DFT-HSE06 run on BaSrInRh3O8 (R3m) (remark: doubtful: the cell and its end members may not have kept one structure) finished: mixing enthalpy with respect to R3m Sr₂InRh₃O₈ and R3m Ba₂InRh₃O₈ = 8.968 meV/atom